First-principles data

With HSE06 ΔSCF on r2SCAN+rVV10 geometries, we obtain for a surface N atom (bonded to H and Si, and to Ta of the adsorbate; donating an H bond to N; 0.1 Å above the adsorbate-free surface's top heavy atom) beside intact adsorbed TaCl5 on β-Si3N4(0001) slab terminated by 6.0 NH2 and 6.0 NH per square nanometer of surface (surface concentration Γ = 0.67 nm⁻²) (remark: its lab check passed, but had no case like this; a bond of the surface opens) a N 1s core-level binding energy (CLBE, from the surface's pre-adsorption vacuum level, aligned to one measured peak) of 400.53 eV and a N 1s binding energy shift relative to the substrate peak of 0.09 eV.